Compound & Case & Functional & Remark & Formation energy at the Fermi energy of the electrode, using the N$_{2}$ molecule as the chemical potential reference [eV] \\
\hline
N_i in a supercell of m-HfO$_{2}$(010) between TiN(001) electrode slabs with an added 7.5 O per nm² & in the outermost electrode plane at interface 1, 9.4×10¹³ cm⁻² & DFT (r2SCAN) & one site in one model; not checked against measurements & 0.70 \\